Simulation summary

With transition-state theory on optB88-vdW//r2SCAN+rVV10, we obtain for the reaction MoCl5 → MoCl4* + Cl* at a full inhibitor layer of acetic acid (bound by AcOH → C2H3O2* + ½ H2; 7.6 per nm²) on bare Ru(0001) (1.57 nm² cell, gas at 10 Pa) (remark: not checked against measurements; a product has no bond to the surface, and might desorb; each molecule is taken to wait as the bound ion; the inhibitors move aside, over an unknown barrier; with estimated vibrations) a log k_b (base 10, backward reaction, s⁻¹) at 400 °C of 5.6.